Calculated properties

PW91 gives the (001) surface of TiGeSi (space group C2/c) (6.5 Å film) a N(E) within ~0.2 eV of EF of 0.990 states/eV per atom. r2SCAN meta-GGA gives NiPtCoFe (space group No. 99) a N(E) within ~0.2 eV of EF of 0.693 states/eV per atom, an average Fermi velocity of 3.903 10⁵ m/s, a spin polarisation near the Fermi level of -58.82 % and a largest atomic spin magnetic moment of 2.953 Bohr magnetons.